Simulation summary

Task: estimate the DFT (r2SCAN) result for CuSb (P6$_{3}$/mmc).
Answer: Young's modulus E 71 GPa

Task: estimate the DFT (PBEsol) result for Ti$_{7}$S$_{8}$ (Amm2).
Answer: Young's modulus E 210 GPa

Q: What does r2SCAN+rVV10 give for RbNa2Al4Ti6N13 (P3m1)?
A: The Young's modulus E is 254 GPa.

Q: What does DFT (r2SCAN) give for Y$_{7}$MoSi$_{8}$O$_{28}$ (P1)?
A: The Young's modulus E is 161 GPa.

Q: What does DFT (r2SCAN) give for Co$_{3}$SbTe$_{3}$Se$_{2}$ (P2$_{1}$)?
A: The Young's modulus E is 138 GPa.

Q: What does DFT (r2SCAN) give for Gd16MnSi7O40 (P1)?
A: The Young's modulus E is 146 GPa.

Q: What does DFT (r2SCAN) give for Ir6Pt2B8IBr2 (P-1)?
A: The Young's modulus E is 59 GPa.

Task: estimate the DFT (r2SCAN) result for LiAg$_{3}$O$_{4}$ (P2/m).
Answer: Young's modulus E 38 GPa

Task: estimate the r2SCAN+U result for Ca$_{3}$V$_{17}$O$_{20}$ (R$\bar{3}$m).
Answer: Young's modulus E 268 GPa

Q: What does DFT (r2SCAN) give for Co$_{8}$Ge$_{3}$As$_{5}$ (Pm)?
A: The Young's modulus E is 259 GPa.

Q: What does r2SCAN+U give for CaCdMn$_{11}$Al$_{7}$Si$_{11}$O$_{44}$(AsO$_{4}$) (P1)?
A: The Young's modulus E is 220 GPa.

Task: estimate the r2SCAN+rVV10 result for ZnInAsTe (Pmn2$_{1}$).
Answer: Young's modulus E 67 GPa

Q: What does r2SCAN+rVV10 give for Ag16Cd7Mn2Sn7Te24S6I2 (Cm)?
A: The Young's modulus E is 33 GPa.

Q: What does DFT (r2SCAN) give for NbSiSb (P4/nmm)?
A: The Young's modulus E is 257 GPa.

Q: What does DFT (r2SCAN) give for AcBi$_{12}$Sc$_{11}$O$_{36}$ (P1)?
A: The Young's modulus E is 141 GPa.

Task: estimate the DFT (r2SCAN) result for Hf5BN3 (P3m1).
Answer: Young's modulus E 356 GPa

Q: What does DFT (r2SCAN) give for Nb$_{4}$Al$_{4}$Si$_{7}$C$_{14}$ (P3m1)?
A: The Young's modulus E is 422 GPa.

Q: What does DFT (r2SCAN) give for Gd$_{2}$YMg$_{2}$Si$_{3}$O$_{11}$N (I$\bar{4}$)?
A: The Young's modulus E is 236 GPa.

Task: estimate the DFT (r2SCAN) result for Sr3LaAlNb4SiO14 (P21).
Answer: Young's modulus E 131 GPa

Task: estimate the r2SCAN+U result for CuBe$_{3}$AlO$_{5}$ (P6$_{3}$mc).
Answer: Young's modulus E 303 GPa

Task: estimate the DFT (r2SCAN) result for Tc$_{6}$CoIr$_{3}$ (P2$_{1}$/m).
Answer: Young's modulus E 481 GPa

Task: estimate the DFT (r2SCAN) result for Ca3Gd9Al13Si7O44N4 (C2).
Answer: Young's modulus E 273 GPa

Q: What does DFT (r2SCAN) give for BeAl$_{2}$Si$_{34}$C$_{36}$ (Cm)?
A: The Young's modulus E is 454 GPa.

Q: What does DFT (PBEsol) give for AgAl$_{2}$O$_{4}$ (P2$_{1}$/m)?
A: The Young's modulus E is 127 GPa.

Task: estimate the DFT (r2SCAN) result for BaLa$_{3}$Ru$_{7}$IrB$_{8}$ (P$\bar{1}$).
Answer: Young's modulus E 157 GPa

Q: What does DFT (r2SCAN) give for Sc15VRu8OsPt7 (Cm)?
A: The Young's modulus E is 187 GPa.

Task: estimate the DFT (r2SCAN) result for Cu$_{3}$S$_{2}$ (R$\bar{3}$m).
Answer: Young's modulus E 62 GPa

Q: What does DFT (r2SCAN) give for Zn$_{2}$PtO$_{4}$ (Cm)?
A: The Young's modulus E is 156 GPa.

Task: estimate the DFT (r2SCAN) result for MnAl$_{30}$GeO$_{48}$ (P1).
Answer: Young's modulus E 386 GPa

Task: estimate the DFT (r2SCAN) result for CoRh$_{2}$Zn (P4/mmm).
Answer: Young's modulus E 224 GPa

Task: estimate the DFT (r2SCAN) result for Ra2BaLaPd4 (P21/m).
Answer: Young's modulus E 37 GPa